DFT results

## YSc4N5 (I4/mmm, no. 139)
HSE06 hybrid DFT results
calculated minimum direct energy gap: 1.044 eV

## Zn2HfSnO6 (R3), at 4 GPa
rev-vdW-DF2 results
calculated minimum direct energy gap: 2.813 eV

## Ga3PAs2 (Imm2, no. 44)
HSE06 hybrid DFT results
calculated minimum direct energy gap: 1.890 eV

## hexagonal lanthanum oxysulfide, -1.2% [0001] uniaxial strain
r2SCAN meta-GGA results
calculated minimum direct energy gap: 3.969 eV

## ZrWO5 (Pm, no. 6), ε_biax = +2% in the (001) plane
PBE0@PBE results
calculated minimum direct energy gap: 3.338 eV

## Y2ScInN4 (P2/m)
GW (G0W0 from PBE) results
calculated minimum direct energy gap: 1.470 eV

## SnSi5C4Ge2 (R3, no. 146)
HSE06@PBE results
calculated minimum direct energy gap: 1.399 eV

## BiSbSeTe2 (R3m, no. 160), ε_biax = +0.75% in the (0001) plane
HSE06 hybrid DFT results
remark: doubtful: the step to a band edge, which was taken from another method's bands, may not hold here
calculated minimum direct energy gap: 0.163 eV

## Si2N2O (Cmc21), -1% uniaxial strain along [001]
HSE06@PBE results
calculated minimum direct energy gap: 6.566 eV

## wolframite-type scandium tantalate, -1% [100] uniaxial strain
DFT (PBEsol) results
calculated minimum direct energy gap: 4.043 eV

## Si2GeO6 (C222, no. 21), ε_biax = -0.8% in the (001) plane
DFT (PBEsol) results
calculated minimum direct energy gap: 4.636 eV

## titanium orthosilicate (TiSiO4) (Cmmm, no. 65)
GW (G0W0 from PBE) results
calculated minimum direct energy gap: 2.787 eV

## Ge4SSe3 (Pm)
HSE06@PBE results
calculated minimum direct energy gap: 1.579 eV

## ordered Hf0.75Zr0.25O2 (P-4m2, no. 115), ε_biax = -1% in the (100) plane
HSE06@PBE results
calculated minimum direct energy gap: 6.292 eV

## AlBNSb (P-6m2)
r2SCAN0 results
remark: doubtful: the k-mesh, or the interpolation on it, may be too coarse
calculated minimum direct energy gap: 0.930 eV

## In2AlP2As (P3m1)
PBE+D4 results
calculated minimum direct energy gap: 0.981 eV